First-principles data

Q: What does rev-vdW-DF2//r2SCAN+rVV10 give for the reaction Hf(NMe2)4 → Hf(NMe2)3* + NMe2* (Hf(NMe2)4 = tetrakis(dimethylamido)hafnium) at a full inhibitor layer of hexanethiol (bound by HexSH → C6H13S* + ½ H2; 6.1 per nm²), less one molecule per cell, on bare (111) face of copper (slab cell with a surface area of 1.48 nm²) (remark: not checked against measurements; a surface atom is drawn up, over an unknown barrier; from a constrained structure, not a true saddle; its electronic state is in doubt)?
A: The transition-state energy (relative to the separated reactants) is 3.68 eV and the activation barrier (from the adsorbed state) is 4.19 eV.

Q: What does transition-state theory with Eckart tunneling on PW6B95-D3(BJ)//ωB97X-D3(BJ) give for the bimolecular gas-phase abstraction step OH + SiH3N(CH3)2 → H2O + SiH2N(CH3)2 (remark: overstated, as the saddle lies below the reactants)?
A: The log10 of the rate constant in cm³ molecule⁻¹ s⁻¹ (100 °C, high-pressure limit) is -11.0, the log10 of the rate constant in cm³ molecule⁻¹ s⁻¹ (200 °C, high-pressure limit) is -11.3, the log10 of the rate constant in cm³ molecule⁻¹ s⁻¹ (300 °C, high-pressure limit) is -11.5 and the log10 of the rate constant in cm³ molecule⁻¹ s⁻¹ (400 °C, high-pressure limit) is -11.6.

Task: estimate the ωB97M-V//ωB97X-D3(BJ) result for the gas-phase dissociative electron attachment e⁻ + AlMe2(NMe2) → AlMe(NMe2)⁻ + CH3 (remark: not checked against measurements).
Answer: thermochemical threshold energy at 0 K 2.62 eV

Q: What does transition-state theory on optB88-vdW//r2SCAN+rVV10 give for the reaction Mo(NtBu)2(NMe2)* + H2 → MoH(NtBu)2* + HNMe2 on amorphous Si3N4 with 4.3 NH2 and 4.3 NH per nm², carrying the product of N-H* + Mo(NtBu)2(NMe2)2 → N-Mo(NtBu)2(NMe2)* + HNMe2 (supercell area 2.33 nm², p_gas = 10 Pa) (remark: not checked against measurements; its edge-sharing tetrahedra may be unusually reactive; one patch of a glass that a learned potential made; the adsorbed and transition states count from slightly different forms of the surface; the reference surface relaxed to a lower form; the slab has a lower form)?
A: The Arrhenius activation energy of the reaction from the adsorbed state (250 °C) is 1.44 eV and the log10 of the rate constant of the reaction from the adsorbed state in s⁻¹ (250 °C) is -3.8.

Task: estimate the ωB97M-V//r2SCAN+rVV10 result for the reaction O-H* + HfCl4 → O-HfCl3* + HCl at a full inhibitor layer of butanal (bound by butanal + H* → C4H9O*; 3.0 per nm²), less one molecule per cell, on hydroxylated (-111) surface of monoclinic ZrO2, with 4.5 bridging OH groups per nm² (slab cell with a surface area of 1.33 nm²) (remark: not checked against measurements).
Answer: reaction energy (from the separated reactants to the separated products) -1.69 eV

Task: estimate the LAK on r2SCAN geometries result for an H atom (neighbours Ga at 1.64 Å (which has 3 O), In at 2.00 Å (4 O); nearest O at 2.61 and 2.70 Å) at an O vacancy holding two H (charge +1; as two H on metals; the missing O was bonded to 2 In and 1 Ga; nearest metals Ga at 1.7 Å, In at 2.0 Å, In at 2.4 Å, Ga at 3.3 Å and Zn at 3.9 Å) in amorphous InGaZnO4 of low density (4.75 g/cm³) (remark: a learned potential made the glass; the structure isn't a minimum in HSE06; this form is never the stable one in HSE06).
Answer: net s spin on the atom (in its PAW sphere) 0.004 electrons

Q: What does ωB97M-V//ωB97X-D3(BJ) give for the gas-phase dissociation Si(iPr)4⁺ → Si(iPr)3⁺ + iPr (remark: not checked against measurements)?
A: The dissociation energy at 0 K is 1.12 eV.

Q: What does transition-state theory on HSE06-D3(BJ)//r2SCAN+rVV10 give for MoCl5 adsorbed on a full inhibitor layer of acetylacetone (enol) (bound by Hacac + OH* → C5H7O2* + H2O; 3.3 per nm²), less one molecule per cell, on a-HfO2 (6.7 OH/nm²) (slab cell with a surface area of 1.19 nm²) (remark: not checked against measurements; its electronic state is in doubt; one patch of a glass that a learned potential made; with estimated vibrations)?
A: The Arrhenius activation energy of molecular desorption (400 °C) is 0.60 eV, the log10 of the rate constant of molecular desorption in s⁻¹ (250 °C) is 10.7, the log10 of the rate constant of molecular desorption in s⁻¹ (400 °C) is 12.0 and the log10 of the rate constant of molecular desorption in s⁻¹ (550 °C) is 12.8.

Task: estimate the r2SCAN-D4//ωB97X-D3(BJ) result for the reaction SiO2(g) + e⁻ → SiO⁻(g) + O(g) (remark: not checked against measurements).
Answer: thermochemical threshold energy at 0 K 4.28 eV

Task: estimate the PBEsol + Boltzmann transport with a constant mean free path result for polarite (Pd2PbBi) (crystal structure from r2SCAN, cell edges b, a, c in order of increasing length) (remark: not checked against measurements).
Answer: transverse orbital magnetoresistance Δρ/ρ (averaged over three axes, with field times mean free path at 100 T nm) 3.6 %, transverse orbital magnetoresistance Δρ/ρ (averaged over three axes, with field times mean free path at 1000 T nm) 64 %, longitudinal orbital magnetoresistance Δρ/ρ (averaged over three axes, with field times mean free path at 100 T nm) 1.6 % and longitudinal orbital magnetoresistance Δρ/ρ (averaged over three axes, with field times mean free path at 1000 T nm) 25 %

Task: estimate the transition-state theory on rev-vdW-DF2//r2SCAN+rVV10 result for the reaction O-H* + Ru(dmbd)(CO)3 → O-Ru(CO)3(dmbd·H)* (Ru(dmbd)(CO)3 = tricarbonyl(2,3-dimethylbutadiene)ruthenium) on amorphous WO3 with 4.1 OH per nm² (a model of tungsten's native oxide) (1.46 nm² cell, gas at 10 Pa) (remark: this method missed its lab check on sticking probabilities; a lower path may exist; one patch of a glass that a learned potential made; the product can fall back, so it assumes a further step that takes 1 s).
Answer: log10 of the net rate per site in s⁻¹, ignoring competing reactions (150 °C) -8.3, log10 of the net rate per site in s⁻¹, ignoring competing reactions (250 °C) -9.6, log10 of the net rate per site in s⁻¹, ignoring competing reactions (350 °C) -10.5 and log10 of the net rate per site in s⁻¹, ignoring competing reactions (450 °C) -11.1

Task: estimate the DFT-HSE06 result for interstitial Ca in diamond cubic Si in Fd-3m (charge +1, spin 1/2, about C3v symmetry, nucleus: Si with 4 Si at 2.31 to 2.51 Å and 1 Ca at 2.55 Å, 2.55 Å from the atom with the most spin) (remark: probably depends on the cell's size; the isotropic part lacks core polarization).
Answer: isotropic ²⁹Si hyperfine coupling a -119 MHz and axial ²⁹Si hyperfine coupling b (A∥ = a + 2b) -2.47 MHz

Q: What does PBEsol + Boltzmann transport with a constant mean free path give for Mg2Ga in No. 190 (r2SCAN-optimized geometry) (remark: the same calculation in r2SCAN missed its lab check)?
A: The ordinary weak-field Hall coefficient at 295 K (negative if electron-like) (field along a) is 1.35 ×10⁻¹⁰ m³/C, the ordinary weak-field Hall coefficient at 295 K (negative if electron-like) (field along c) is 0.034 ×10⁻¹⁰ m³/C and the ordinary weak-field Hall coefficient at 295 K (negative if electron-like) (averaged over directions) is 0.912 ×10⁻¹⁰ m³/C.

Q: What does RPBE//rev-vdW-DF2 give for CF3C(O)2CHC(CF3)O adsorbed on the Ru (0001) facet (remark: the same calculation in rev-vdW-DF2 missed its lab check)?
A: The formation energy (against H2O(g), CH4(g), HF(g) and H2(g)) is 12.11 eV.

Task: estimate the RPBE result for the twin boundary on (31-43) in hcp Hf (remark: the same calculation in r2SCAN missed its lab check; may depend on the cell's size; the boundary is a wide layer).
Answer: grain boundary energy 0.855 J/m²

Q: What does HISS give for a V(Si) center in HfSiO4 in No. 141 (net magnetization 2 μB (q = 0), 1 μB (q = -1)) (remark: the same atoms are lower as another defect; such values missed their lab check)?
A: The vertical emission energy if radiative (electron capture at charge 0) is 3.59 eV, the vertical photoionization energy (electron release from charge -1) is 6.90 eV, the vertical emission energy if radiative (hole capture at charge -1) is 1.31 eV and the vertical photoionization energy (hole release from charge 0) is 4.61 eV.

Q: What does PBEsol on HSE06 geometries give for the (O(C) + B(Si)) complex in 4H-SiC in No. 186 (4H polytype, charge 0, spin 1/2, on the hexagonal site of C and the quasi-cubic site of Si, about Cs symmetry, nucleus: Si with 1 O at 1.85 Å and 3 C at 1.85 to 1.86 Å, 3.6 Å from the atom with the most spin, mean of 2 alike)?
A: The net spin on the atom (in its Voronoi cell) is 0.042 electrons.

Task: estimate the RPBE on r2SCAN geometries result for a Hf(Ti) center in TiSi2 in No. 70 (remark: not checked against measurements).
Answer: solution energy (against bulk Hf and bulk Ti) 0.35 eV

Task: estimate the B2GP-PLYP-D3(BJ)//ωB97X-D3(BJ) result for the gas-phase dissociation Ta(GeH3)Cl4 → Ta(GeH3)Cl3 + Cl (remark: not checked against measurements).
Answer: bond dissociation energy at 0 K 3.97 eV

Task: estimate the DFT-HSE06 result for the (V(Ga) + N(As)) complex in zinc blende GaAs in No. 216 (charge -1, spin 1, about Cs symmetry, nucleus: As with 4 Ga at 2.45 to 2.49 Å, 4.09 Å from the atom with the most spin, mean of 2 alike) (remark: the isotropic part lacks core polarization; in a test radical the isotropic part was over 25% off the all-electron value).
Answer: isotropic ⁷⁵As hyperfine coupling a 15.5 MHz and axial ⁷⁵As hyperfine coupling b (A∥ = a + 2b) 7.87 MHz

Task: estimate the r2SCAN+rVV10 result for Hf-substituted perovskite SrTiO3 (1 Hf on Ti sites per 4 formula units) ((111) epi layer, fully strained to SrRuO3, sp. gr. P1) (remark: not checked against measurements; for one orientation of the dopants).
Answer: strain energy relative to the stress-free cell 11.8 meV per formula unit, mean in-plane stress (positive if tensile) -3.1 GPa and imposed biaxial strain (positive if tensile) -0.91 %

Task: estimate the LAK on r2SCAN geometries result for an O atom (bonded to 3 In and 1 Ga; 3.94 Å from the defect) at interstitial H (charge +1; as a hydroxyl; nearest metals Zn at 2.2 Å, Zn at 2.5 Å, In at 2.6 Å, In at 2.7 Å and Ga at 2.9 Å) in amorphous In-Ga-Zn oxide (In:Ga:Zn = 5:1:6) (remark: such values missed their lab check; a learned potential made the glass).
Answer: quadrupole coupling C_Q of ¹⁷O 1.79 MHz

Task: estimate the ωB97X-D3(BJ) result for gaseous NbCl4 (name: niobium tetrachloride).
Answer: zero-point energy 0.138 eV, lowest harmonic wavenumber 83 cm-1 and highest harmonic wavenumber 458 cm-1

Task: estimate the DFT-PBEsol result for the polar Pca2₁ phase of ZrO2 with 3.12 cat.% Mg and compensating vacancies on 1.56% of O sites ((001)-oriented film, ε = +1% (biaxial), one Zr31MgO63 special quasirandom structure, monodomain, x1 along the long cell axis, x3 along P referenced to fluorite) (remark: not checked against measurements).
Answer: piezoelectric constant d33,f of a clamped film (along its normal) -4.97 pm/V

Q: What does B2GP-PLYP-D3(BJ)//ωB97X-D3(BJ) give for the reaction Si2HCl5(g) + e⁻ → Si(SiCl3)Cl2⁻(g) + H(g) (parent molecule: pentachlorodisilane) (remark: not checked against measurements)?
A: The thermochemical threshold energy at 0 K is 0.59 eV.

Q: What does DFT-PBEsol give for tetragonal (P42/nmc) HfO2 with uncompensated O vacancies on 3.12% of the O sites (in-plane lattice fixed to that of the (111)-oriented polar phase under 0% biaxial strain, own lowest-energy orientation, Hf32O62 supercell) (remark: not checked against measurements)?
A: The shortest edge of the pseudocubic cell is 5.055 Å, the middle edge of the pseudocubic cell is 5.055 Å and the longest edge of the pseudocubic cell is 5.159 Å.

Task: estimate the rev-vdW-DF2 result for the reaction Ta(NH2)Cp(CO)* → TaCp(NH)(CO)* + H* on N-terminated ε-TaN(10-11).
Answer: N-H distance in the transition state (breaking bond) 1.47 Å, magnitude of the transition state's imaginary frequency (rigid slab) 1394 cm-1, net Bader charge on the adsorbate in the transition state -0.84 e and zero-point correction to the forward barrier -0.21 eV

Task: estimate the ωB97M-V//ωB97X-D3(BJ) result for the NbO2⁺ + Cl dissociation pathway of isolated NbO2Cl⁺ (remark: not checked against measurements).
Answer: dissociation energy at 0 K 1.81 eV

Task: estimate the transition-state theory on ωB97M-V//r2SCAN+rVV10 result for the reaction Mo(CO)6 → Mo(CO)5* + CO at a full inhibitor layer of butanoic acid (bound by nPrCOOH + OH* → C4H7O2* + H2O; 3.4 per nm²), less one molecule per cell, on a-SiO2 (4.1 OH/nm²) (supercell area 1.45 nm², p_gas = 10 Pa) (remark: not checked against measurements; one patch of a glass that a learned potential made; the slab has a lower form; with estimated vibrations).
Answer: log10 of the net rate per site in s⁻¹, ignoring competing reactions (150 °C) -8.0, log10 of the net rate per site in s⁻¹, ignoring competing reactions (250 °C) -6.6 and log10 of the net rate per site in s⁻¹, ignoring competing reactions (350 °C) -5.6

Q: What does LC-ωPBE-D3(BJ)/SMD//B3LYP-D4 give for the aqueous cleavage of the Ge-O bond of Ge(OH)3-OSiH3 (a cluster model of SiGe's oxide) by HBr (3 further explicit waters, etchant at 1 mol/L, its parts already together, associative path) (remark: this method missed its lab check)?
A: The Gibbs energy barrier at 25 °C (largest rise from the reactants or any minimum reached first) is 50.9 kJ/mol and the log10 of the Eyring rate per bond in s⁻¹ (25 °C, 1 mol/L of preassociated etchant) is 3.9.

Task: estimate the DFT-r2SCAN result for an O atom (bonded to 1 In, 1 Ga and 1 Zn; 3.93 Å from the defect) at an O vacancy holding two H (charge +2; as one H on metal and a hydroxyl; the missing O was bonded to 1 In and 2 Ga; nearest metals Ga at 2.0 Å, In at 2.0 Å, Ga at 2.5 Å, Zn at 3.5 Å and Ga at 3.5 Å) in amorphous In-Ga-Zn oxide (In:Ga:Zn = 2:3:1) (remark: not checked against measurements; a learned potential made the glass; without the cell's charged background, about 0.2 eV higher per unit of positive charge; with the core hole its sign may differ).
Answer: initial-state O 1s binding-energy shift (relative to its element's mean in the defect-free film) -0.05 eV and initial-state O 1s binding-energy shift (relative to the same atom without the defect) 0.22 eV

Q: What does ωB97M-V with measured sublimation enthalpies and rev-vdW-DF2's formation energy of the solid give for the reaction Cu(dmap)2(g) + 2 Al(C2H5)3(g) → CuAl2(s) + Hdmap(g) + CH3N(CH3)CH2C(CH3)O(g) + 6 C2H4(g) + 3 H2(g) (Hdmap: 1-dimethylamino-2-propanol, dmap: 1-dimethylamino-2-propoxide) (remark: this method missed its lab check)?
A: The reaction enthalpy at 298 K is 4.13 eV.